First-principles data

r²SCAN+rVV10 run on KSrCl₃ (R3c, #161) finished: density = 2.38 g/cm³, energy above competing phases = 54 meV/atom, cohesive energy = 3.99 eV/atom
r²SCAN+U run on CrNbO₄ (Cmcm, #63) finished: density = 5.34 g/cm³
r²SCAN+rVV10 run on Na₂LaBiTe₄ (C2, #5) finished: density = 5.61 g/cm³, energy above competing phases = 31 meV/atom, cohesive energy = 3.48 eV/atom
r²SCAN+U run on NaFePO₄ (Pnma, #62) finished: density = 3.72 g/cm³, energy above competing phases = -38 meV/atom; vs observed: density 3.66 g/cm³ (maricite, measured specific gravity, natural mineral)